Si$_{8}$Ge$_{7}$S (space group No. 8), pair arrangement: intermediate / r²SCAN / calculated gap between filled and empty levels: 0.000 eV
ordered In$_{0.8}$Al$_{0.2}$P$_{0.6}$As$_{0.4}$ (space group No. 8) / MACE-MPA-0 (machine-learned potential) (remark: without LO-TO splitting) / highest zone-center phonon: 395 cm-1
BiNbC2 (space group R3m), sheet, 1 layer / vdW-DF (remark: doubtful: it includes the strain energy of another functional's geometry) / formation energy: 0.69 eV/atom
SnHfSeS$_{3}$, ultrathin sheet / GGA-PBEsol / electron affinity: 6.26 eV
sederholmite (nickel monoselenide), (10$\bar{1}$0) face, slab thickness = 15.8 Å / r2SCAN+rVV10 / calculated band gap: 0.00 eV
B$_{3}$N$_{2}$P (space group No. 156), neutral missing P atom, periodic cell with 24 atoms / r²SCAN / density of states within about 0.4 eV of the Fermi level: 0.133 states/eV per atom
zinc-blende cadmium(II) telluride, Ga on the Cd site, 1 out of 16 / GGA-PBE / substitution energy: 0.95 eV
sodium iron arsenide (NaFeAs) (space group No. 129), Hf on the Na site, 1 out of 8 / WC (remark: doubtful: it includes the strain energy of another functional's geometry) / substitution energy: -0.14 eV